additional phosphorus atom in the amorphous Ru80P20 matrix, initial guess: largest voids, structure relaxed, mean across sites by r2SCAN meta-GGA (remark: not checked against measurements; a learned potential made the glass; some hops don't start from their lowest state; other atoms move most in some hops) => E_sol(TS) of the lowest-barrier hop, ref. bulk P 0.13 eV
additional yttrium atom in the amorphous W36Si14N50 matrix, initial guess: largest voids, structure relaxed, mean across sites by RPBE on r2SCAN geometries (remark: the same calculation in r2SCAN missed its lab check; a learned potential made the glass; some hops don't start from their lowest state; an estimate, as the glass settled further at some sites; single hops understate the barrier to diffusion) => E_sol(TS) of the lowest-barrier hop, ref. bulk Y -0.73 eV
an extra Rh atom in amorphous Ta4N5, relaxed from the largest voids, mean over sites by PBEsol on r2SCAN geometries (remark: the same calculation in r2SCAN missed its lab check; a learned potential made the glass; an estimate, as the glass settled further at some sites; the glass settled further at some sites; single hops understate the barrier to diffusion) => E_sol(TS) of the lowest-barrier hop, ref. bulk Rh 1.42 eV
an extra Au atom in amorphous Ni55W45, relaxed from the largest voids, mean over sites by RPBE on r2SCAN geometries (remark: not checked against measurements; a learned potential made the glass; other atoms move most in some hops) => E_sol(TS) of the lowest-barrier hop, ref. bulk Au 2.84 eV
an extra Ga atom in amorphous W2C, relaxed from the largest voids, mean over sites by PBEsol on r2SCAN geometries (remark: the same calculation in r2SCAN missed its lab check; a learned potential made the glass; an estimate, as the glass settled further at some sites; other atoms move most in some hops; single hops understate the barrier to diffusion) => E_sol(TS) of the lowest-barrier hop, ref. bulk Ga 3.20 eV